Calculated properties

* In2LaCa in I4/mmm, no. 139: DFT-r2SCAN mean Bader basin volume (Ca) 16.2 Å³, mean Bader basin volume (La) 26.7 Å³, mean Bader basin volume (In) 37.7 Å³
* Cd2ULaSb2O2 in P4mm, no. 99: DFT-r2SCAN mean Bader basin volume (La) 20.7 Å³, mean Bader basin volume (U) 21.7 Å³, mean Bader basin volume (Cd) 20.7 Å³, mean Bader basin volume (Sb) 34.7 Å³, mean Bader basin volume (O) 13.5 Å³